Formula, Symmetry, Method, Bulk modulus [GPa]
Ru₂FeSi, #225, r2SCAN, 270
La2FeVO6, P-1, r²SCAN+U, 166
BeB₁₀C₄, #5, r2SCAN, 228
FrCuTe3Se, P212121, r²SCAN+rVV10, 17
Sc₂ZrFe₄Ru₂Sb₃, #139, PBEsol, 187
CaY₂Po₄, #63, r²SCAN+rVV10, 41
Cu₅Al₃F₂₄, #10, r²SCAN+U, 69
Ba2NiZn2P3, P63/mmc, r2SCAN, 68
Nb₂VMn₃, #166, r2SCAN, 147
PtHg₃, #129, r2SCAN, 59
CaYTi₂O₆, #4, r²SCAN+U, 186
Li2Ti3VN6, C2/m, PBEsol, 221
Mg₇Mn₅V₄O₁₆, #115, r²SCAN+U, 170
Cr₂Mo₃N₆, #8, r2SCAN, 278
NaSrCd2GeBi, P21/m, r²SCAN+rVV10, 42
BaB2C4, Ama2, r2SCAN, 122
La₅CuTi₃O₁₅, #158, r²SCAN+U, 163
MnRu₄AlB₂, #166, r2SCAN, 233
BaZrSe2S, Pnma, r²SCAN+rVV10, 54
Na₄MgWO₆, #43, r²SCAN+rVV10, 98
FeMo₃S₈, #6, r2SCAN, 37
K₃SbSe₄, #161, r²SCAN+rVV10, 17
CuMg3O4, Cmmm, r²SCAN+U, 163
Y₂Co₃Al, #166, r2SCAN, 95